DFT results

[a mean-field microkinetic model on rev-vdW-DF2 (worse than guessing on published processes)] Ru growth on Ru(0001) by thermal ALD with alternating pulses of (p-cymene)Ru(1,3-CHD) and H₂O, doses: 10 Pa for 2 s then 100 Pa for 10 s, with 5 s purges, chd: 1,3-cyclohexadiene, cymene: p-cymene (remark: this model missed its lab check; the model has no sink for the precursor's carbon, so any that stays limits growth; rests on which adsorbates are assumed to crowd each other; the precursor may go on decomposing, so the real window may end far lower; the film may be impure): minimum ALD-window substrate temperature (50–400 °C scanned) = 325 °C